Computed values

According to DFT (PBE), orthorhombic AgNi3Zn4 (Cmmm, No. 65) has an enthalpy of formation of -0.19 eV per atom.